Computed values

formula	symmetry	case	functional	remark	result
TaCrGe	-	(10-10)-oriented slab, thickness: approx. 12 Å, indexing: ordered cell	PBEsol	-	average DOS within approximately ±0.2 eV of the Fermi level 0.624 states/eV per atom; spin polarization P close to the Fermi level -9.35 %; maximum atom-resolved spin moment 1.946 μB
Ga6P2AsSb3	No. 1	neutral arsenic antisite on the gallium site (site 5 of 6), vs. pure elements, 24 atoms/cell	PBEsol	-	ΔE_f 1.5 eV
Hf2NbSb	P4/mmm	Ti substituting for Nb, 1 in 8	r2SCAN+SOC	-	average DOS within approximately ±0.4 eV of the Fermi level 0.667 states/eV per atom
Ag2Cu4O7F	No. 5	far configuration	HSE06	-	average DOS within approximately ±0.4 eV of the Fermi level 0.256 states/eV per atom
Y2CdGe2	No. 127	gallium atom occupying a cadmium lattice site, 1 of 6 replaced	r2SCAN	-	average DOS within approximately ±0.4 eV of the Fermi level 0.272 states/eV per atom
Zn2In2O5	R3m	(11-20) surface, 6.9 Å film	r2SCAN	-	surface energy 1.0 J/m2
Ni7GaAs2	I4/mmm	(100) surface, 5.4 Å film	r2SCAN	doubtful: the cells may differ in a second way, such as a distortion that only some of them made, so their differences needn't come from the stated change	vertical distance between the film's topmost and bottommost nuclei 3.985 angstrom
Sn4P5N3	R3	-	HSE06	-	average DOS within approximately ±0.4 eV of the Fermi level 0.107 states/eV per atom